formula	space group	method	result
SrAcB$_{12}$	Fm$\bar{3}$m, no. 225	r2SCAN	mean Bader basin volume V$_{Bader}$ of Sr 16.7 Å³; mean Bader basin volume V$_{Bader}$ of Ac 21.7 Å³; mean Bader basin volume V$_{Bader}$ of B 9.1 Å³
Sc$_2$CoNi	P4/mmm, no. 123	r2SCAN	d$_{NN}$(Sc–Co) 2.72 Å; d$_{NN}$(Sc–Ni) 2.74 Å
AgRhTe$_4$	P2/m, no. 10	r2SCAN+rVV10	C44 22.8 GPa; C55 26.2 GPa; C66 29.4 GPa; C15 -1.5 GPa; C25 18.0 GPa; C35 -1.8 GPa
NiRh$_4$Zn$_3$	Pmmm, no. 47	r2SCAN	nickel 3d density of states at the Fermi energy per eV per nickel atom 0.85; rhodium 4d density of states at the Fermi energy per eV per rhodium atom 0.77; zinc 3d density of states at the Fermi energy per eV per zinc atom 0.022
Y10Sn4C3	I4/mmm	r2SCAN	average Bader charge of Y 1.61 e; average Bader charge of Sn -2.25 e; average Bader charge of C -2.36 e
Ca3Au4Zn2In2	P-3m1	r2SCAN	calculated band gap with SOC 0.00 eV
Zr$_2$V$_{12}$P$_7$	P$\bar{6}$, no. 174	r2SCAN	magnetization M 0.0 μB per atom
Rb$_4$AgAuBi$_2$	C2/m, no. 12	r2SCAN+rVV10 shifted to the HSE06 gap	index of refraction along b at a wavelength of 589 nm 3.58; refractive index n for 589 nm light polarised at 24° to the c axis 4.19; n(589 nm) at 24° from the a axis 5.09